Simulation summary

## F adsorbed on clean Si(100)-p(2×2) with tilted dimers, 6.8 atoms/nm², reaction 1/2 F2(g) → F(surface), 1.18 nm² slab cell
RPBE//r2SCAN+rVV10 results
remark: r2SCAN+rVV10 missed its lab check on metals
mean differential reaction energy over the range from zero to this coverage: -4.38 eV
coverage-averaged reaction energy, 5.1 nm⁻² → this coverage: -4.39 eV

## dissociative electron attachment to gas-phase AlHI2 yielding AlI2⁻ + H
B2GP-PLYP-D3(BJ)//ωB97X-D3(BJ) results
remark: not checked against measurements
thermochemical reaction threshold ΔE(0 K): 0.73 eV

## gas-phase reaction e + NbI2 → NbI + I⁺ + 2e
r2SCAN-D4//ωB97X-D3(BJ) results
remark: not checked against measurements; includes a large, rough spin-orbit shift
thermochemical reaction threshold ΔE(0 K): 13.86 eV

## subsurface N_i in Al(111), 2.0 N nm⁻², minimum-energy site for 2.15 Å ≤ depth ≤ 4.3 Å
r2SCAN+rVV10 on rescaled rev-vdW-DF2 geometries results
remark: the same calculation in rev-vdW-DF2 missed its lab check on pure metals
absorption energy of N relative to NH3(g) − 3/2 H2(g) (negative = exothermic): 0.03 eV
energy referenced to nitrogen adsorbed on the surface: 0.29 eV

## gaseous RhCl(PF3)
ωB97M-V//ωB97X-D3(BJ) results
remark: the singlet is spin-contaminated, so the true gap may be twice this
singlet energy relative to the triplet: 23.7 kJ/mol

## gas-phase dissociation Co(EtCp)H → CoH + EtCp
B2GP-PLYP-D3(BJ)//ωB97X-D3(BJ) results
remark: not checked against measurements; spin-contaminated; an electronic state is unsure
0 K bond dissociation energy: 3.69 eV

## Si-doped t-Hf0.5Zr0.5O2 (P42/nmc, 6.25% Si on cation sites), fully relaxed, single Hf15Zr15Si2O64 SQS
LDA results
remark: the same calculation in r2SCAN+rVV10 missed its lab check; the tetragonal cell is distorted, and is tetragonal only on average
energy above the polar orthorhombic phase (Pca2_1): -28.9 meV per formula unit

## isolated slab with 12 metal-atom layers built from bulk non-polar Pbcn HfO2 in the (101) orientation, indices in the a, b, c = 4.9, 5.7, 5.2 Å setting, adsorbate-free
r2SCAN+rVV10 results
remark: not checked against measurements
surface energy γ (mean of both faces): 1.94 J/m²
energy with respect to the bulk monoclinic (P21/c) phase: 532.9 meV per cation
bulk energy of the parent phase with respect to monoclinic P21/c bulk: 120.4 meV per cation
absolute vacuum-level difference between the two surfaces: 0.00 eV

## OH⁻-induced rupture of the Si–C bond of Si(OH)3-CH2CH2SiH3 (a molecular model of SiC or SiCO) in aqueous media, 3 additional explicit water molecules, 1 M etchant, associative mechanism
PBE0-D3(BJ)/SMD//B3LYP-D4 results
remark: this method missed its lab check
Gibbs free energy barrier at 25 °C (largest rise from the reactants or any preceding minimum): 146.5 kJ/mol
lg(k/s⁻¹) per bond from Eyring theory at 25 °C and c(etchant) = 1 mol/L: -12.9

## an O vacancy holding one H in amorphous In-Ga-Zn oxide (In:Ga:Zn = 1:4:1), charge 0, with H bonded to Zn at 1.70 Å, In at 2.04 Å, and 2.66 Å from the nearest O
r2SCAN results
remark: a learned potential made the glass
Bader atomic charge of H: -0.41 e

## amorphous Si3N4 film surface with NH2 and NH site densities of 4.3 and 4.3 nm⁻², respectively, HfCl4 adsorbed on a full inhibitor layer of 2,2,6,6-tetramethyl-3,5-heptanedione (enol) (bound by Hthd + NH2* → C11H19O2* + NH3; 1.7 per nm²), less one molecule per cell,, in-plane cell area 1.16 nm²
transition-state theory on HSE06-D3(BJ)//r2SCAN+rVV10 results
remark: not checked against measurements; one patch of a glass that a learned potential made; the reference layer relaxed to a lower form; the slab has a lower form; with estimated vibrations
activation energy for molecular desorption from the Arrhenius equation at 250 °C: 2.20 eV
log10(k_des/s⁻¹) for molecular desorption at 150 °C: -8.2
log10(k_des/s⁻¹) for molecular desorption at 250 °C: -3.2
log10(k_des/s⁻¹) for molecular desorption at 350 °C: 0.2

## gas-phase electron-impact dissociative ionization HfCl4(OH2) + e⁻ → H2O⁺ + HfCl4 + 2e⁻
ωB97M-V//ωB97X-D3(BJ) results
remark: not checked against measurements
thermochemical reaction threshold ΔE(0 K): 13.13 eV

## fluorite-type CoSi2 (Fm-3m, cubic), B-vacancy pair (B_{Si}–v_{Si}), at the energy minimum of the migration path
RPBE results
remark: a rival form or path lies close; not checked against measurements
defect relaxation volume: -13.0 Å3

## the reaction CH3C(CH2)CH3* → CH3C(CH2)CH2* + H* on Mo(111)
optB88-vdW//rev-vdW-DF2 results
remark: not checked against measurements
reaction energy for separately adsorbed reactants and products: -0.41 eV

## gas-phase ion-pair formation e⁻ + SbCl2(OMe) → SbCl2⁻ + OCH3⁺ (rearranged) + e⁻
B2GP-PLYP-D3(BJ)//ωB97X-D3(BJ) results
remark: not checked against measurements; a ground state's spin is unsure
thermochemical reaction threshold ΔE(0 K): 8.50 eV

## Ge dangling bond back-bonded to two Ge and one O near the Al2O3/Ge(001) interface, depth 0.8 Å in the Ge, upper (001) face against Al2O3, interface 1
HSE06 results
remark: one site in one model; this method failed its lab check on Si and SiC
effective correlation energy U for defect charge q = 0: 0.46 eV